Task: estimate the r2SCAN result for a Zn atom (bonded to 4 O at 1.91 to 2.12 Å) in amorphous InGaZnO4 of low density (5.53 g/cm³) (defect-free, quenched sample 3) (remark: such values missed their lab check; a learned potential made the glass).
Answer: C_Q (e²qQ/h) of ⁶⁷Zn 22.8 MHz and asymmetry η_Q of the quadrupole coupling tensor 0.45

Q: What does r2SCAN give for a Zn atom (bonded to 4 O; 3.39 Å from the defect) at interstitial H (charge -1; as a hydroxyl; nearest metals In at 2.3 Å, Zn at 2.4 Å, Zn at 2.5 Å, Zn at 2.5 Å and Zn at 2.6 Å) in amorphous In-Zn oxide (In:Zn = 1:5) (remark: such values missed their lab check; a learned potential made the glass; metals trap two of the electrons, and in HSE06 such forms are almost never as stable as charge +1; the sign means little, as η is near 1)?
A: The C_Q (e²qQ/h) of ⁶⁷Zn is 24.1 MHz and the asymmetry η_Q of the quadrupole coupling tensor is 0.96.

Task: estimate the r2SCAN result for a Zn atom (bonded to 4 O; 3.67 Å from the defect) at an O vacancy holding one H (charge +1; as H on metal; the missing O was bonded to 1 In and 3 Zn; nearest metals Zn at 1.7 Å, In at 2.1 Å, Zn at 2.2 Å, Zn at 2.5 Å and Zn at 3.1 Å) in amorphous ternary oxide containing indium and zinc in a mole ratio of 1 to 3 (remark: such values missed their lab check; a learned potential made the glass).
Answer: C_Q (e²qQ/h) of ⁶⁷Zn 23.8 MHz and asymmetry η_Q of the quadrupole coupling tensor 0.73

Q: What does r²SCAN with semicore states give for a Zn atom (bonded to 4 O at 1.94 to 2.07 Å) in amorphous 1:1:4 indium-gallium-zinc oxide (defect-free quenched configuration #3) (remark: such values missed their lab check; a learned potential made the glass)?
A: The C_Q (e²qQ/h) of ⁶⁷Zn is -19.5 MHz.